First-principles data

RPBE ΔSCF on r2SCAN+rVV10 geometries predicts that a Cd atom (in CH3Cd; bonded to C, and to 3 Cu of the surface) of reacted CdMe2 (split into CH3Cd (on Cu) and CH3 (on Cu)) on bare Cu(111) (coverage 1.14 per nm²) (remark: its lab check passed, but had no case like this; its calibration, in a metal, may not carry over; other products may be lower) has a core-level Cd 3d5/2 binding energy (from the Fermi level, calibrated to one measured line) of 404.71 eV.
HSE gives an yttrium–nitrogen defect pair (Y_Ge–N_O) in quartz-type germania (charge +1, spin 1/2, about C1 symmetry, nucleus: O with 1 N at 1.33 Å and 1 Ge at 1.84 Å, 1.33 Å from the atom with the most spin) (remark: a lower, rearranged state exists) an isotropic ¹⁷O hyperfine coupling a of -30.8 MHz, an axial ¹⁷O hyperfine coupling b (A∥ = a + 2b) of -49.3 MHz, a quadrupole coupling eQVzz/h of ¹⁷O of -11.5 MHz, a field-gradient asymmetry η of 0.07, a net spin on the atom (in its Voronoi cell) of 0.269 electrons and a net s spin on the atom (in its PAW sphere) of 0.005 electrons.
transition-state theory on rev-vdW-DF2//r2SCAN+rVV10 predicts that the etch step (*Si)2(*SiH)Si• + HBr(g) → (*Si)2(*SiH)SiBr + H(g) (the dangling bond taking Br from HBr) on H/Si(100)-(2×1) with H-Si-Si-H dimers (simulation box with 1.18 nm² in-plane area) (remark: r2SCAN+rVV10 missed its lab check on barriers; semilocal DFT tends to lower or remove radicals' barriers) has a log10 of the rate of crossing the barrier in s⁻¹ (from the gas at 1 Torr, per free site, 25 °C) of 1.2, a log10 of the rate of crossing the barrier in s⁻¹ (from the gas at 1 Torr, per free site, 250 °C) of 2.5, a log10 of the rate of crossing the barrier in s⁻¹ (from the gas at 1 Torr, per free site, 600 °C) of 3.3, a log10 of the rate constant of crossing the barrier in s⁻¹ (from the adsorbed state, 25 °C) of 4.5, a log10 of the rate constant of crossing the barrier in s⁻¹ (from the adsorbed state, 250 °C) of 8.5 and a log10 of the rate constant of crossing the barrier in s⁻¹ (from the adsorbed state, 600 °C) of 10.7.
HSE gives a phosphorus–magnesium defect pair (P_Si–Mg_Si) in β-silicon nitride (P6₃/m) (charge +1, spin 1, about C1 symmetry, nucleus: N with 2 Si at 1.72 to 1.74 Å and 1 Mg at 1.98 Å, 3.17 Å from the atom with the most spin) a net p spin on the atom (in its PAW sphere) of 0.460 electrons.
PBEsol ΔSCF on r2SCAN+rVV10 geometries predicts that a Ti atom (bonded to 4 F, and to O of the surface) of intact adsorbed TiF4 on α-cristobalite SiO2(101) with 2.4 OSiMe3 and 2.4 OH per nm² (coverage 0.61 per nm²) (remark: not checked against measurements; one of several forms of this termination; less sure, as electrons probably drifted into a level that the hole pulls down; less sure for a transition metal in a compound) has a core-level Ti 2p3/2 binding-energy shift (relative to Ti bonded to 4 F in gaseous TiF4) of -2.76 eV.
harmonic transition-state theory on RPBE//rev-vdW-DF2 predicts that CHCO* dissociation into CH* and CO* on Ir(100) has a log10 of the forward rate constant in s⁻¹ (200 °C) of 8.4, a log10 of the forward rate constant in s⁻¹ (300 °C) of 9.3, a log10 of the forward rate constant in s⁻¹ (400 °C) of 10.0 and a log10 of the backward rate constant in s⁻¹ (300 °C, per site at unit coverages) of -3.9.
r²SCAN predicts that an In atom (bonded to 5 O; 3.31 Å from the defect) at an O vacancy holding one H (charge +1; as H on metal; the missing O was bonded to 2 In, 1 Ga and 1 Zn; nearest metals Ga at 1.8 Å, Zn at 2.3 Å, In at 2.6 Å, In at 2.9 Å and In at 3.1 Å) in amorphous indium gallium zinc oxide with an atomic ratio of In:Ga:Zn = 3:1:1 (remark: not checked against measurements; a learned potential made the glass; without the cell's charged background, about 0.2 eV higher per unit of positive charge; with the core hole its sign may differ) has an initial-state In 1s binding-energy shift (relative to its element's mean in the defect-free film) of 0.12 eV and an initial-state In 1s binding-energy shift (relative to the same atom without the defect) of 0.18 eV.
harmonic transition-state theory on r2SCAN+rVV10//rev-vdW-DF2 gives the cleavage of surface-bound AlF into adsorbed Al and F atoms on the Al-terminated (101̄1) facet of Ni₂Al₃ (remark: the same calculation in rev-vdW-DF2 missed its lab check on barriers) a log10 of the forward rate constant in s⁻¹ (200 °C) of 5.0, a log10 of the forward rate constant in s⁻¹ (300 °C) of 6.3, a log10 of the forward rate constant in s⁻¹ (400 °C) of 7.2, a log10 of the backward rate constant in s⁻¹ (300 °C, per site at unit coverages) of 4.4 and a log10 of the reaction probability per collision from the gas (300 °C) of 0.0.
G0W0@ωB97X-D3(BJ)//ωB97X-D3(BJ) gives gaseous GaMe(NH2)2 (name: diamido(methyl)gallium) (remark: not checked against measurements) a binding energy of occupied level 2 (counted from the highest, with levels of like energy grouped) of 9.9 eV, a binding energy of occupied level 3 (counted from the highest, with levels of like energy grouped) of 10.8 eV, a binding energy of occupied level 4 (counted from the highest, with levels of like energy grouped) of 12.5 eV, a binding energy of occupied level 5 (counted from the highest, with levels of like energy grouped) of 14.1 eV, a binding energy of occupied level 6 (counted from the highest, with levels of like energy grouped) of 15.4 eV and a binding energy of occupied level 7 (counted from the highest, with levels of like energy grouped) of 16.1 eV.
r2SCAN + one-dimensional multiphonon theory with HSE06 coupling predicts that scandium at the boron position (Sc_B) in cubic boron arsenide (spin magnetic moments of 1 and 0 μB in charge states +1 and 0, respectively) (remark: it has rearranged away from the named sites; one charge would lose its carrier to a band; such values missed their lab check badly, and real capture can be far faster) has a direct multiphonon capture cross-section at 300 K (hole capture at charge 0) of 9.5e-17 cm².
HSE predicts that a Si dangling bond (backed by three Si, a centre of the Pb family) near the interface of SiO2 on Si(001) (0.9 Å into the Si from interface 1, total charge 0, reaction: Si-F + H2O → Si-OH + HF) (remark: one path at one site in one model; the products have a lower arrangement; not checked against measurements) has an energy of the final state relative to the neutral passivated site alone and H2O in the gas of 0.50 eV.
PBEsol on HSE06 geometries gives a hydrogen–silicon defect pair (Hᵢ–Si_Ga) in gallium(III) arsenide (charge +1, spin 1/2, about C3v symmetry, nucleus: As with 4 Ga at 2.43 to 2.46 Å, 3.66 Å from the atom with the most spin, mean of 3 alike) (remark: this charge is never the stable one; the isotropic part lacks core polarization; in a test radical the isotropic part was over 25% off the all-electron value) an isotropic ⁷⁵As hyperfine coupling a of 41.3 MHz and an axial ⁷⁵As hyperfine coupling b (A∥ = a + 2b) of 6.54 MHz.
r²SCAN gives Ag on In's site in ZnInGaO4 (R3m) (ordered model, neutral, 2 unpaired electrons) an on-site force constant of Ag (softest direction) of 12.2 eV/Å², an on-site force constant of Ag (intermediate direction) of 18.2 eV/Å² and an on-site force constant of Ag (stiffest direction) of 18.2 eV/Å².
ωB97M-V/SMD//B3LYP-D4 with no outer waters predicts that the [WO(C₃H₂O₄)(OH)(H₂O)₂] species in an aqueous medium (distorted octahedral, doublet, ligand bound by 2 carboxyl O; ligand, in any protonation state: malonate) has a spin population on W of 0.97.
harmonic transition-state theory on RPBE//rev-vdW-DF2 gives the reaction Si3H8* → SiH3SiH2* + SiH3* on Co/Si-terminated CoSi(100) precovered with 1.9 (Cp) per nm² (1.56 nm² cell) a log10 of the backward rate constant in s⁻¹ (300 °C, per site at unit coverages) of 2.2 and a log10 of the reaction probability per collision from the gas (300 °C, if the layer doesn't block it) of 0.0.
HSE predicts that aluminum at the silicon position (Al_Si) in zircon-type ZrSiO₄ (charge 0, spin 1/2, about Cs symmetry, nucleus: Al with 4 O at 1.70 to 1.82 Å, part of the defect, 1.82 Å from the atom with the most spin) (remark: a lower, rearranged state exists) has a net spin on the atom (in its Voronoi cell) of -0.005 electrons, a net s spin on the atom (in its PAW sphere) of -0.003 electrons and a net p spin on the atom (in its PAW sphere) of -0.006 electrons.
harmonic transition-state theory on r2SCAN+rVV10//rev-vdW-DF2 gives the reaction Ni(tmeda)Cl* → NiCl* + tmeda* on Al-terminated NiAl(100) (tmeda: tetramethylethylenediamine) (remark: the same calculation in rev-vdW-DF2 missed its lab check on barriers; no saddle was found on the path) a log10 of the forward rate constant in s⁻¹ (200 °C) of 7.6, a log10 of the forward rate constant in s⁻¹ (300 °C) of 8.8, a log10 of the forward rate constant in s⁻¹ (400 °C) of 9.6 and a log10 of the backward rate constant in s⁻¹ (300 °C, per site at unit coverages) of 11.1.
r²SCAN gives a Ga atom (bonded to 4 O; 2.88 Å from the defect) at an O vacancy (charge +2; the missing O was bonded to 2 Ga and 1 Zn; nearest metals Ga at 2.2 Å, Zn at 2.5 Å, Ga at 2.9 Å, Ga at 3.0 Å and Ga at 3.2 Å) in amorphous indium gallium zinc oxide with an atomic ratio of In:Ga:Zn = 1:4:1 (remark: not checked against measurements; a learned potential made the glass; includes a lasting rearrangement of the glass; without the cell's charged background, about 0.2 eV higher per unit of positive charge; with the core hole its sign may differ) an initial-state Ga 1s binding-energy shift (relative to its element's mean in the defect-free film) of 0.21 eV and an initial-state Ga 1s binding-energy shift (relative to the same atom without the defect) of 0.21 eV.
ωB97M-V/C-PCM//B3LYP-D4 predicts that the B(OH)₂-OSi(OH)₃ + HF₂⁻ reaction in water (B–O cleavage, borosilicate glass cluster model) (1 further explicit water, etchant at 1 mol/L, associative path) (remark: this method missed its lab check; with so few waters the separated reactants lie too high, so the etchant seems too reactive) has a Gibbs energy of the reactant complex relative to the separated reactants (25 °C) of 0.1 kJ/mol, a Gibbs energy of the first transition state relative to the separated reactants (B-F forms and H transfer, 25 °C) of 31.4 kJ/mol, a Gibbs energy of the intermediate relative to the separated reactants (adduct, 25 °C) of -3.6 kJ/mol, a Gibbs energy of the second transition state relative to the separated reactants (B-O breaks and H transfer, 25 °C) of 43.7 kJ/mol and a Gibbs energy of the product complex relative to the separated reactants (25 °C) of -20.8 kJ/mol.
LAK on r2SCAN geometries predicts that an In atom (with a share of the trapped electrons; neighbours O at 2.16, 2.18, 2.23, 2.24 and 2.25 Å; nearest metal Zn at 2.92 Å; 1.94 Å from the defect) at an O vacancy with one H 3.4 Å away (charge -1; as H on metal; the missing O was bonded to 3 In and 1 Zn; the metals nearest to the vacant site are Zn at 1.6 Å, In at 1.9 Å, In at 1.9 Å, In at 2.8 Å and In at 3.4 Å) in amorphous In-Zn oxide (In:Zn = 1:1) (remark: such values missed their lab check, which had only other elements; a learned potential made the glass; it may ionize in a larger cell; metals trap two of the electrons, and in HSE06 such forms are almost never as stable as charge +1; the sign means little, as η is near 1) has a quadrupole coupling C_Q of ¹¹⁵In of 60 MHz and a field-gradient asymmetry η of 0.98.
DD-PBE0 on HSE06 geometries gives vanadium (V, which isn't a vacancy) on Si's site next to interstitial H in 4H-SiC (P63mc) (4H polytype, charge -2, spin 1, on the quasi-cubic site of Si, about Cs symmetry, nucleus: Si with 4 C at 1.83 to 1.90 Å, 3.16 Å from the atom with the most spin, mean of 3 alike) a net spin on the atom (in its Voronoi cell) of 0.009 electrons.
r2SCAN on HSE06 geometries gives a tungsten–sulfur defect pair (W_Hf–S_O) in m-hafnia (S = 3/2 center of charge -1 and roughly C1 symmetry, on the O site coordinated by 3 Hf at 2.08 Å on average) a net spin on all the Hf atoms of 0.17 electrons, a net spin on all the O atoms of 0.61 electrons, a net spin on all the S atoms of 0.08 electrons and a net spin on all the W atoms of 2.13 electrons.
rev-vdW-DF2 gives the dissociation of adsorbed Si₂H₆ into adsorbed SiH₃SiH₂ and adsorbed H on the Si-terminated (011) surface of IrSi (b < a < c setting) precovered with 8.9 Cl per nm² (slab area 1.57 × 10⁻¹⁴ cm² per cell) (remark: this method missed its lab check on clean surfaces' barriers) an activation barrier from the adsorbed reactant of 0.64 eV, a reverse activation barrier from the separately adsorbed products of 2.23 eV and an energy of the transition state relative to the gas-phase reactant of 0.33 eV.
B2GP-PLYP-D3(BJ)//ωB97X-D3(BJ) gives the gas-phase dissociative electron attachment e⁻ + NbCl4(OtBu) → NbCl4⁻ + OtBu (remark: not checked against measurements) a thermochemical threshold energy at 0 K of 1.23 eV.